First-principles data

H_i in a-In-Hf-O (In:Hf = 5:1), 155-atom sample no. 5 | HISS + transition-state theory with r2SCAN prefactors (remark: a learned potential made the glass; the activation energy is too high, to judge by measurements on In-Ga-Zn oxides) | diffusion activation energy of the defect (charge state +1, 100–400 °C) 1.20 eV | log10 of the pre-exponential factor of the diffusion coefficient in cm²/s, q = +1, from 100 to 400 °C -1.0
amorphous indium tungsten zinc oxide (In:W:Zn = 3:1:2 in atomic ratio) with interstitial hydrogen, 155-atom sample no. 2 | HSE06 (relaxed in HSE06) + transition-state theory with r2SCAN prefactors (remark: a learned potential made the glass; the activation energy is too high, to judge by measurements on In-Ga-Zn oxides) | diffusion activation energy of the defect (charge state +1, 100–400 °C) 1.01 eV | log10 of the pre-exponential factor of the diffusion coefficient in cm²/s, q = +1, from 100 to 400 °C -2.1
H_i in a-In-Mg-O (In:Mg = 5:1), mean over samples | HISS + transition-state theory with r2SCAN prefactors (remark: a learned potential made the glass; the activation energy is too high, to judge by measurements on In-Ga-Zn oxides) | diffusion activation energy of the defect (charge state +1, 100–400 °C) 1.32 eV
an O vacancy in amorphous In-Ga-Zn oxide (In:Ga:Zn = 10:1:1), 177-atom sample no. 1 | HSE06 (relaxed in HSE06) + transition-state theory with r2SCAN prefactors (remark: a learned potential made the glass; not checked against measurements; the highest saddle's energy is only estimated; a lower path may be missing) | diffusion activation energy of the defect (charge state +2, 100–400 °C) 1.80 eV | log10 of the pre-exponential factor of the diffusion coefficient in cm²/s, q = +2, from 100 to 400 °C 0.0
amorphous indium tin zinc oxide (In:Sn:Zn = 3:1:2 in atomic ratio) with interstitial hydrogen, 145-atom sample no. 3 | HISS + transition-state theory with r2SCAN prefactors (remark: a learned potential made the glass; the activation energy is too high, to judge by measurements on In-Ga-Zn oxides) | diffusion activation energy of the defect (charge state +1, 100–400 °C) 1.15 eV | log10 of the pre-exponential factor of the diffusion coefficient in cm²/s, q = +1, from 100 to 400 °C -1.5